formula; system; method; remark; log10 of the first-order rate coefficient at the high-pressure limit, in s⁻¹, at 200 °C; log10 of the first-order rate coefficient at the high-pressure limit, in s⁻¹, at 300 °C; log10 of the first-order rate coefficient at the high-pressure limit, in s⁻¹, at 400 °C
gas-phase reaction As(NEt2)3 → AsH(NEt2)2 + EtN=CHMe; -; transition-state theory on r2SCAN-D4//PBE0-D3(BJ); not checked against measurements; -17.8; -12.3; -8.5
the gas-phase reaction SeH(hmds) → Se + SiMe3(NHSiMe3); hmds: bis(trimethylsilyl)amido; transition-state theory on CCSD(T)//PBE0-D3(BJ); "not checked against measurements; the products need a change of spin"; -2.3; 0.4; 2.2
the gas-phase reaction ZnCl(NEtMe) → ZnHCl + MeN=CHMe; -; transition-state theory on PBE0-D3(BJ); not checked against measurements; -5.9; -2.5; -0.1
the gas-phase reaction TeH(OtBu) → Te + tBuOH; -; transition-state theory on r2SCAN-D4//PBE0-D3(BJ); "not checked against measurements; the products need a change of spin"; -3.4; -0.5; 1.5